- KNa2YSi6O15 (Imma), Na vacancy: DD-RSH-CAM (remark: further charges may be stable) (0/-1) acceptor level above the valence band 3.06 eV, (0/-1) acceptor level below the conduction band 6.53 eV
- Rb2ZnH4 (Pnma), Ba_Rb defect, site 4c at 0.02 0.25 0.18: HSE06 (remark: further charges may be stable) (+1/0) donor level above the valence band 4.55 eV, (+1/0) donor level below the conduction band 0.65 eV
- Ni0.75Fe0.25CO3 (R-3c), random alloy: r2SCAN+U average first-neighbour Ni–O interatomic distance 2.08 Å, average first-neighbour Fe–O interatomic distance 2.13 Å
- GaAlN2 (P3m1), (11-20) surface, top layer GaAlN2, then GaAlN2: r2SCAN E_surf 2.21 J m⁻²
- Sc2CF2 (P-3m1), B_C defect: HSE06 (+1/0) donor level above the valence band 0.65 eV, (+1/0) donor level below the conduction band 1.20 eV, (0/-1) acceptor level below the conduction band 0.70 eV
- Y2Zr2N3 (C2/m), N migration by the vacancy mechanism, path: the easiest that leads in all three directions: r2SCAN on a learned potential's paths migration barrier Em for 3D percolation 3.19 eV
- YIrIn5 (P4/mmm), (100) surface, ending in YIrIn2 over 3 In and, on the other side, ending in 3 In over YIrIn2: r2SCAN mean surface energy γ 0.96 J m⁻², mean direction-averaged surface stress (tensile positive) 2.0 N/m
- IGZO (P2/m), Zn_Ga–Hf_In complex, an ordered alloy: HSE06 (+1/0) donor level above the valence band 0.37 eV, (+1/0) donor level below the conduction band 2.61 eV
- sinoite (disilicon dinitride oxide), Vac_O–Vac_O complex: r2SCAN (remark: v_O–v_O(+4) may not be converged) metastable (+4/+3) transition level above the valence band -0.03 eV
- SrCuSbOSe2 (P21/m), (10-1) surface, ending in Cu over Se, from the bulk band edges: HSE06 ionization potential 5.05 eV
- LiSmGe (P-62m), (0001) surface, top layer Sm3Ge, then Li3Ge2: r2SCAN electron work function 3.34 eV
- TiSn7O16 (Immm): r2SCAN Ti–O nearest-neighbor distance 1.98 Å, Sn–O nearest-neighbor distance 2.04 Å
- LaYbSe3 (Cmcm), (011) surface, ending in Se over Se, Se and La2Yb2: r2SCAN+rVV10 out-of-plane displacement of outer selenium atoms (positive away from the slab centre) -0.24 Å
- PaIBr (C2/m): HSE06 theoretical band gap of the monolayer 0.47 eV
- Mn2Ge (P63/mmc), neutral Vac_Mn defect, site 2c at 1/3 2/3 0.25, Mn-rich: r2SCAN unrelaxed formation energy E_f 0.63 eV, ΔM_tot 4.2 Bohr magnetons
- cubic zinc telluride, Vac_Te–Al_Zn complex: HSE06 (remark: the host may rearrange around Al_Zn–v_Te(-1); Al_Zn–v_Te can rearrange into a lower defect; shallow levels aren't counted) lowest stable charge state -1 e
- KMgP3O9 (P-6c2), Li on Mg's site: r2SCAN with HSE06 band edges (remark: further charges may be stable) PL band width W(300 K) for electron capture by the 0 state 0.88 eV
- Sr3Ca3Au4 (Amm2), (001) surface, top layer Sr2Au2, then Au: r2SCAN electron work function 2.82 eV
- MgRhF6 (R-3), (Mg_Rh + Rh_Mg) defect complex, charge: 0: r2SCAN site-exchange energy for two neighboring atoms 2.17 eV
- Mg14CdZnO16 (Pmmm), (001) surface, top layer Mg2CdZnO4, then Mg4O4, from the bulk band edges: r2SCAN ionization potential 3.82 eV
- monoclinic zirconium oxide (P21/c), Mg_Zr–Mg_Zr complex: HSE06 (remark: the host may rearrange around Mg_Zr–Mg_Zr(0); the host may rearrange around Mg_Zr–Mg_Zr(-1)) (0/-1) acceptor level above the valence band 1.63 eV, (0/-1) acceptor level below the conduction band 3.58 eV
- C8H7KS2 (P21/c): r2SCAN+rVV10 exfoliation energy (E_exf) 13.0 meV/Å^2, exfoliation energy 15 meV per atom, single-layer ionisation potential 4.96 eV, χ (monolayer) 2.96 eV
- HZO (Pc), La_Zr–Al_Zr complex, an ordered alloy: HSE06 (remark: the host may rearrange around Al_Zr–La_Zr(0)) (0/-2) transition level above the valence band 1.59 eV, (0/-2) transition level below the conduction band 4.00 eV
- Na5Pr4Si4O16F (I-4), Vac_O defect, site 8g at 0.2 0.77 0.05: r2SCAN with HSE06 band edges (remark: further charges may be stable; 4f levels left out) (+2/0) transition level above the valence band 3.70 eV, (+2/0) transition level below the conduction band 2.54 eV